Task: estimate the r2SCAN+rVV10 result for a surface Co atom (bonded to 9 Co, and to 2 C of the adsorbate; 0.1 Å above the adsorbate-free surface's top heavy atom; one of 2 alike) beside intact adsorbed pyrrole on bare Co(0001) (coverage 1.19 per nm²).
Answer: Co-Co bond length (min) 2.42 Å, longest Co–Co bond 2.61 Å and substrate–adsorbate bond distance d(Co–C) 2.08 Å